Calculated properties

Task: estimate the DFT (PBEsol) result for a (11-20) slab of ZnGePAs (space group R3m) (film 5.9 angstroms in thickness).
Answer: DOS near EF (about ±0.2 eV) 0.287 states/eV per atom

Q: What does r2SCAN+rVV10 give for a free-standing 2D crystal of 3R-MoSSe (3-layer slab) (remark: doubtful)?
A: The conduction band minimum below the vacuum level is 5.51 eV.

Q: What does PW91 give for LiNbO3-type ZnSnO3?
A: The calculated energy band gap is 1.11 eV.
Experimentally, it has a band gap of 3.4 eV.

Task: estimate the DFT (PBEsol) result for InGa2P3 (space group I-4m2).
Answer: calculated largest gap near EF 1.148 eV and calculated E_gap (HOMO-LUMO) 1.148 eV

Task: estimate the DFT (PBEsol) result for As15Te (space group P1) (middle pair).
Answer: closest separation of the Te atom pair 3.797 Å

Task: estimate the revPBE result for ordered Hf0.5Zr0.5Si (space group P21/c).
Answer: DOS near EF (about ±0.4 eV) 0.290 states/eV per atom

Q: What does DFT (PBE) give for ZrTi2N3 (space group Immm)?
A: The lattice constant a is 3.093 Å, the lattice parameter b is 4.390 Å, the c-axis lattice parameter is 9.288 Å, the ρ_calc is 6.030 g cm⁻³, the mean NN distance is 2.140 Å and the minimum atomic pair distance r_min is 2.113 Å.

Task: estimate the PBE+D3 result for a (110) slab of ordered Ge0.5Si0.5O2 (space group I41md) (film 8.6 angstroms in thickness).
Answer: conduction band minimum below the vacuum level 5.52 eV